{"compound": "Nb", "space_group": "Im-3m", "system": "Znᵢ migration", "method": "PBEsol on r2SCAN geometries", "remark": "the same calculation in r2SCAN missed its lab check", "E_saddle,max − E_sub [eV]": 3.29}